Calculated properties

Compound, Space group, Case, Functional, Remark, Result
WSi2, I4/mmm, Na_i diffusion, PBEsol on r²SCAN geometries, not checked against measurements, migration barrier (within the (001) plane) 2.27 eV; upper bound on the migration barrier (in all three dimensions) 3.43 eV
diffusion of the interstitial H along the Σ5 (310)[001] symmetric tilt grain boundary in diamond-cubic Si, -, charge +1, r²SCAN, not checked against measurements; no finite-size charge correction, migration barrier (along [001]) 0.82 eV; migration barrier (along [1-30]) 0.78 eV; migration barrier in the easiest direction minus the bulk's 0.30 eV
4H-SiC, P6_3mc, "Mo_i diffusion, path: the lowest for long-range travel within one plane, charge +1", HSE, not checked against measurements, migration barrier 3.67 eV
Si adatom on the Si-terminated (021) surface of C49 TiSi2, -, ideal truncation of the bulk crystal, r²SCAN, "this method missed its lab check on pure metals' adatoms; a lower path may exist; another, rearranged cut of this plane is lower; this ideal face wouldn't be stable in equilibrium", migration barrier (across [100]) 1.12 eV
Ti5Si3, P6_3/mcm, "vacancy-mediated Pt diffusion, substitutional on the Ti site, paired with V_Ti", PBEsol on r²SCAN geometries, not checked against measurements; a lower electronic state may exist; activation energies built on it missed their lab check, migration barrier (along [001]) 2.84 eV; upper bound on the migration barrier (in all three dimensions) 3.10 eV; top of the highest hop in which the guest moves (above the lowest guest-vacancy pair) 2.42 eV
Rh, Fm-3m, "In migration by the vacancy mechanism, path: the lowest for long-range travel, on Rh's site, paired with a vacancy of Rh", r²SCAN, -, migration barrier 1.98 eV
C, Fd-3m, "Cl_i diffusion, path: the lowest for long-range travel, charge -1", GGA-PBEsol, a change of spin could lower the barrier, migration barrier 2.47 eV
Ru, P6_3/mmc, "vacancy-mediated Na diffusion, substitutional on the Ru site, paired with V_Ru", optB86b-vdW on r²SCAN geometries, not checked against measurements, migration barrier (in all three dimensions) 2.18 eV; top of the highest hop in which the guest moves (above the lowest guest-vacancy pair) 0.42 eV; solute-vacancy binding energy (positive if they attract) 0.49 eV